* sodium indium tungsten oxide NaInW2O8 (P-3m1): r²SCAN formation energy from the elements -2.2 eV per atom
* intermetallic ZrIrIn5 (P4/mmm): r2SCAN+SOC formation energy from the elements -0.3 eV per atom
* Nb4Pt (C2/m): MACE-MPA-0 (machine-learned potential) formation energy from the elements -0.2 eV per atom
* intermetallic AuCu5Al2 (I4/mmm): HSE (remark: doubtful: it includes the strain energy of another functional's geometry) formation energy from the elements -0.2 eV per atom
* Zn2SnSiP4 (I-4): MS-B86bl formation energy from the elements -0.2 eV per atom
* ordered Mg0.6Zn0.4O (I4/mmm): GGA-PBEsol formation energy from the elements -2.2 eV per atom
* Ga3AsSb2 (P-3m1): HSE (remark: doubtful: it includes the strain energy of another functional's geometry) formation energy from the elements 0.0 eV per atom
* potassium tin hafnium selenide K2SnHfSe4 (P2/m): SevenNet-l3i5 (machine-learned potential) formation energy from the elements -1.1 eV per atom
* Cd2Zn2SeS3 (C2): PET-MAD-S 1.6 (machine-learned potential) formation energy from the elements -0.9 eV per atom
* CaCoMnGe2 (I-4m2): LDA formation energy from the elements -0.4 eV per atom
* ordered Hg0.5Zn0.5Se (P63mc): OFR2 (remark: doubtful: it includes the strain energy of another functional's geometry) formation energy from the elements -0.5 eV per atom
* In3GaSbPAs2 (Cm): rSCAN (remark: doubtful: it includes the strain energy of another functional's geometry) formation energy from the elements -0.3 eV per atom